Calculated properties

HfO2 in the tetragonal P42/nmc structure with Lu replacing 6.25% of the cations, charge-balanced by vacancies on 1.56% of the O sites, clamped to the polar phase's (001) plane at +2% biaxial strain, in its own lowest orientation, one quasi-random Hf30Lu2O63 cell by r²SCAN+rVV10 (remark: the tetragonal cell is distorted, and is tetragonal only on average) -> mean atomic charge of Lu from Bader analysis 2.24 e, mean atomic charge of Hf from Bader analysis 2.73 e, mean atomic charge of O from Bader analysis -1.37 e
near-interface Si dangling bond (back bonds: 2 Si, 1 O) in HfSiO4 on Si(001), 0.6 Å into the Si from interface 2, the lower (001) face of Si against HfSiO4, total charge -1, reaction: Si-H + H in a bond of the channel → bare Si + H2 by r²SCAN + harmonic transition-state theory (remark: one path at one site in one model; the bonds that change differ from those named; only H's modes are counted, with one too many at the saddle; no tunnelling; the same calculation in HSE06 missed its lab check) -> forward H/D kinetic isotope effect at 125 °C 1.9, forward H/D kinetic isotope effect at 400 °C 1.4, hydrogen/deuterium rate ratio of the back reaction at 125 °C 2.0, hydrogen/deuterium rate ratio of the back reaction at 400 °C 1.6